First-principles data

Calculations on PHF4 (Pbcm, No. 57) with r²SCAN+rVV10 yield a calculated bandgap energy of 8.26 eV.